HfTeO5 (C2/c) was studied in DFT (r2SCAN), where its formation energy equals -2.2 eV/atom.
A15 Mo3Sn (Pm-3n, no. 223) was studied in the bands' velocities (r2SCAN, with PBEsol's spin-orbit correction), where its plasma energy in r2SCAN, with any correction for spin-orbit coupling equals 5.27 eV.
Within strained cells' stresses (r2SCAN+rVV10), CaCu2O4 (I4_1/a, no. 88) is found to have a longitudinal modulus, as AMSET was given it of 218 GPa.
BiMgO3 (R3, no. 146) was studied in derived from AMSET without the carriers' screening of phonons (r2SCAN's bands fitted to HSE06's, with spin-orbit coupling), and from the phonons' Boltzmann equation (r2SCAN), where its peak figure of merit with electrons at 900 K for the lattice scaled from 300 K equals 0.12.
Sc4AsTe3 (Cmmm, no. 65) was studied in DFT (r2SCAN), where its shear modulus equals 41 GPa and its Young's modulus equals 104 GPa.
Ag2SnSe2S (Cmc2_1, no. 36) was studied in r2SCAN+rVV10, where its shear modulus equals 11 GPa and its Young's modulus equals 31 GPa.
Within DFT (r2SCAN), a (20-1) slab of Nd2IrAg (P2_1/m, no. 11) is found to have a work function of 3.0 eV.
A (110) slab of Nb4Cr2Si5 (Ibam, no. 72) was studied in DFT (r2SCAN), where its surface energy equals 1.7 J/m2.
Zr3SiO8 (P-43m, no. 215) was studied in DFT (r2SCAN), where its lattice thermal conductivity along a at 300 K by the Boltzmann equation in r2SCAN equals 7.40 W/(m K), its lattice thermal conductivity along b at 300 K by the Boltzmann equation in r2SCAN equals 7.40 W/(m K), its lattice thermal conductivity along c at 300 K by the Boltzmann equation in r2SCAN equals 7.40 W/(m K), its free path beyond which half of the heat is carried at 300 K by the Boltzmann equation in r2SCAN equals 28.8 nm, its mean lattice thermal conductivity with one isotope of each element at 300 K by the Boltzmann equation in r2SCAN equals 7.47 W/(m K) and its share of the heat-carrying phonons' scattering that is by four-phonon collisions at 300 K by the Boltzmann equation in r2SCAN equals 6.1 %.
A (101) slab of orthorhombic antimony selenide was studied in r2SCAN+rVV10, where its surface energy equals 0.3 J/m2.
Within r2SCAN+D4, Y2SeCl2 (R-3m, no. 166) is found to have a volume of 25 Å³/atom.
Within hybrid DFT (HSE06), SmB3O6 (samarium metaborate) (C2/c, no. 15) is found to have a formation energy of -2.9 eV/atom.
Within r2SCAN, from the Fermi surface, Y3SiS2 (Immm, no. 71) is found to have a mean plasma frequency of 4.06 eV.
Within hybrid DFT (HSE06), ordered HgTe0.75S0.25 (P-43m, no. 215) (temperature: 300) (remark: without scattering by electrons) is found to have a lattice thermal conductivity in its best direction at 300 K by the Boltzmann equation in HSE06 of 0.39 W/(m K), a mean lattice thermal conductivity with one isotope of each element at 300 K by the Boltzmann equation in HSE06 of 0.39 W/(m K), a lattice thermal conductivity along a at 300 K by the Boltzmann equation in HSE06 of 0.39 W/(m K), a lattice thermal conductivity along b at 300 K by the Boltzmann equation in HSE06 of 0.39 W/(m K) and a lattice thermal conductivity along c at 300 K by the Boltzmann equation in HSE06 of 0.39 W/(m K).
Within r2SCAN+DMFT at 600 K with a fixed double counting, paramagnetic, with an assumed rate for phonons, half-Heusler MnPtSb is found to have a paramagnet's resistivity at 600 K by DMFT of 170 μΩ cm and a paramagnet's Seebeck coefficient at 600 K by DMFT of 14 μV/K.
MoPd7 (I4/mmm, no. 139) was studied in revTPSS, where its density equals 11.97 g/cm³ and its states at Fermi level equals 0.93 per eV per atom.
Within r2SCAN+U, ScCrO4 (Cmm2, no. 35) (remark: without scattering by spins) is found to have a lattice thermal conductivity along a at 300 K by the Boltzmann equation in r2SCAN+U of 7.27 W/(m K), a lattice thermal conductivity along b at 300 K by the Boltzmann equation in r2SCAN+U of 5.21 W/(m K), a lattice thermal conductivity along c at 300 K by the Boltzmann equation in r2SCAN+U of 5.14 W/(m K), a lattice thermal conductivity in its best direction at 300 K by the Boltzmann equation in r2SCAN+U of 7.27 W/(m K) and a mean lattice thermal conductivity with one isotope of each element at 300 K by the Boltzmann equation in r2SCAN+U of 5.88 W/(m K).
Within vdW-DF3-opt2, Zn2SiTe4 (I-4) is found to have a magnetic moment of 0.0 μB/atom.
Within Meep, on r2SCAN+U with the gap of VASP's G0W0@r2SCAN, 2H-silver ferrite (P6_3/mmc, no. 194) (gap: G0W0, wavelength: 248, period: 100, width: 30, height: 150) is found to have a wire-grid extinction ratio at 248 nm of 38.1 dB and a wire-grid transmittance at 248 nm of 43 %.
Within DFT (r2SCAN), ordered In0.125Al0.875N (Cm, no. 8) is found to have a static dielectric constant of 9.
Within DFT (r2SCAN), CuMgVO4 (Cmcm, no. 63) is found to have a density of 4.39 g/cm³, an energy above competing phases of 19 meV/atom and a cohesive energy of 5.37 eV/atom.
Within r2SCANh, KHoO2 (R-3m, no. 166) (remark: 4f levels left out) is found to have a calculated least direct gap of 5.60 eV and a calculated band gap with spin-orbit coupling of 5.32 eV.
Within DFT (r2SCAN), a (112) slab of Y2Ni (Pnma, no. 62) (spin polarization neglected) is found to have a surface energy of 1.1 J/m2.
BaSrO2 (R-3m) was studied in the Bethe-Salpeter equation for an X-ray absorption spectrum (on r2SCAN's bands), where its cross-section at the first peak of the O K edge by the Bethe-Salpeter equation equals 2.23 Mb.
Within r2SCAN0, Sr3GeO5 (I4/mcm, no. 140) is found to have a calculated band gap of 5.7 eV.
Within r2SCAN+DMFT at 600 K with a fixed double counting, Fe6CoSi (R-3m, no. 166) (double counting: fixed, bands: r2scan, kelvin: 600) is found to have a resistivity's change with a tenth of the assumed scattering rate of 11 %, a paramagnet's power factor at 600 K by DMFT of 0.2 μW/(cm K²) and a paramagnet's electronic thermal conductivity at 600 K by DMFT of 14.8 W/(m K).
Within hybrid DFT (HSE06), Li6ZnCl8 (Fm-3m, no. 225) is found to have a calculated least direct gap of 6.05 eV, a density of 2.40 g/cm³ and an energy above competing phases of 29 meV/atom.
Within r2SCANh, TmAgS2 (I4_1md, no. 109) is found to have a density of 6.66 g/cm³ and an energy above competing phases of 16 meV/atom.
BeCdGe2P4 (I-4) was studied in hybrid DFT (HSE06), where its lattice thermal conductivity along a at 300 K by the Boltzmann equation in HSE06 equals 22.62 W/(m K), its lattice thermal conductivity along b at 300 K by the Boltzmann equation in HSE06 equals 22.62 W/(m K), its lattice thermal conductivity along c at 300 K by the Boltzmann equation in HSE06 equals 19.40 W/(m K), its free path beyond which half of the heat is carried at 300 K by the Boltzmann equation in HSE06 equals 383.8 nm, its mean lattice thermal conductivity with one isotope of each element at 300 K by the Boltzmann equation in HSE06 equals 23.45 W/(m K) and its share of the heat-carrying phonons' scattering that is by four-phonon collisions at 300 K by the Boltzmann equation in HSE06 equals 6.7 %.
Within r2SCAN+rVV10, NdCdAsO (P4/nmm, no. 129) is found to have a formation energy of -2.0 eV/atom.
Zn3MnSe4 (P-43m, no. 215) was studied in hybrid DFT (HSE06), where its calculated band gap equals 2.5 eV.
Within strained cells' stresses (r2SCAN), Y6TeO12 (R-3) is found to have a longitudinal modulus, as AMSET was given it of 255 GPa.